Computed values

Formula	Space group	System	Method	Remark	Principal ⁶⁹Ga hyperfine value (smallest in size) [MHz]	Principal ⁶⁹Ga hyperfine value (middle in size) [MHz]	Principal ⁶⁹Ga hyperfine value (largest in size) [MHz]
hexagonal GaN	-	substitutional lithium on the gallium site adjacent to substitutional manganese on the gallium site, charge -2, spin 2, about Cs symmetry, nucleus: Ga with 4 N at 1.89 to 1.96 Å, 3.15 Å from the atom with the most spin, mean of 2 alike	HSE06 hybrid DFT	the isotropic part lacks core polarization	31.2	32.2	36.9
monoclinic InGaZnO$_{4}$	P2/m	substitutional tungsten on the indium site adjacent to a gallium vacancy, Ga and Zn ordered in rows, charge -1, spin 1/2, on the In site with 6 O at a mean 2.19 Å, about C1 symmetry, nucleus: Ga with 5 O at 1.85 to 2.15 Å, 3.67 Å from the atom with the most spin	HSE06 hybrid DFT	sensitive to the k-mesh; the isotropic part lacks core polarization	25.6	25.7	29.2
β-Ga$_{2}$O$_{3}$	C2/m	substitutional carbon on the oxygen site adjacent to substitutional sulfur on the oxygen site, charge +1, spin 1/2, on the O site with 3 Ga at a mean 1.91 Å and the O site with 3 Ga at a mean 1.91 Å, about C1 symmetry, nucleus: Ga with 3 O at 1.80 to 1.82 Å and 1 S at 2.23 Å, 3.14 Å from the atom with the most spin	HSE06 hybrid DFT	this charge is never the stable one; the isotropic part lacks core polarization	31.9	32.0	42.1
cubic GaP	-	substitutional nitrogen on the phosphorus site adjacent to substitutional sulfur on the phosphorus site, charge 0, spin 1/2, about Cs symmetry, nucleus: Ga with 1 N at 2.05 Å, 2 P at 2.43 to 2.44 Å and 1 S at 2.59 Å, with the most spin	HSE06 hybrid DFT	this charge is never the stable one; the isotropic part lacks core polarization	2195	2207	2254
ZB GaAs	-	substitutional boron on the gallium site adjacent to a gallium-on-arsenic antisite defect, charge -1, spin 1/2, about Cs symmetry, nucleus: Ga with 3 As at 2.46 to 2.52 Å and 1 Ga at 2.52 Å, 2.52 Å from the atom with the most spin, mean of 2 alike	HSE06 hybrid DFT	the isotropic part lacks core polarization	500	506	630
rock-salt MgO	-	substitutional gallium on the magnesium site adjacent to a magnesium vacancy, charge 0, spin 1/2, about Cs symmetry, nucleus: Ga with 6 O at 1.95 to 2.13 Å, part of the defect, 4.6 Å from the atom with the most spin	HSE06 hybrid DFT	HSE06, which gave the structure, may spread the hole too far; the isotropic part lacks core polarization	-1.90	-2.54	-2.56